| compound | case | method | remark | A(¹³C) principal value (smallest in magnitude) [MHz] | intermediate-magnitude principal value of the ¹³C hyperfine tensor [MHz] | ¹³C hyperfine principal value A_zz (largest in magnitude) [MHz] | core-polarization correction to the ¹³C Fermi-contact hyperfine coupling [MHz] |
|---|---|---|---|---|---|---|---|
| 4H-SiC | B(C)-B(C) associate, 4H polytype, charge +1, spin 1/2, on the quasi-cubic site of C and the quasi-cubic site of C, about C1 symmetry, nucleus: C with 4 Si at 1.88 to 1.90 Å, 2.97 Å from the atom with the most spin | HSE06 hybrid DFT | probably depends on the cell's size | 6.47 | 8.01 | 47.1 | -16.1 |